Simulation summary

orthorhombic ordered HfSn₀.₅Si₀.₅O₄ (Pmmm) was studied in LAK, where its calculated bandgap energy equals 2.9 eV.

Within r²SCAN, trigonal TiZr₂O₆ (P3̄m1) is found to have a calculated bandgap energy of 2.3 eV.

tetragonal MnMgS₂ (P4̄m2) was studied in HSE, where its calculated bandgap energy equals 4.0 eV.

orthorhombic BiSbS₃ (Immm) (at 4 GPa) was studied in r2SCAN+D3(BJ), where its calculated bandgap energy equals 0.0 eV.

Within GGA-PBEsol, monoclinic HfVSi₂ (P2₁/m) is found to have a calculated bandgap energy of 0.0 eV.

Within AM05+U, PbCaFeTaO6 (F-43m) is found to have a calculated bandgap energy of 1.7 eV.

Within GGA-PBE, rhombohedral AlIn₂YO₆ (R3) (on the lattice of ScIn2AlO6) is found to have a calculated bandgap energy of 2.9 eV.

Within HSE, tetragonal NiIn₂F₄ (I4/mmm) (remark: not the ground state) is found to have a calculated bandgap energy of 3.3 eV.